{"compound": "Mn substituting for Al at the RuAl(110)/Ta-terminated WC-type TaN(0001) coincidence interface", "system": "solute occupying the most compressed Al site, one per 1.51 nm², surface cells matched 6:10, rotated by 24.7°, TaN strained 1.6% and -0.5%", "method": "DFT (r2SCAN)", "remark": "not checked against measurements; an idealized interface, with no sites tried inside the TaN", "solute segregation energy, referenced to a substitutional site in bulk RuAl (negative values favour segregation) [eV]": 0.04}
{"compound": "Mn substituting for Al at the Σ5 (210)[001] symmetric tilt grain boundary in CsCl-type RuAl", "system": "one solute atom per 1.19 nm²", "method": "DFT (r2SCAN)", "remark": "not checked against measurements", "E_seg,min (from a substitutional site in bulk RuAl, negative if bound) [eV]": -0.06}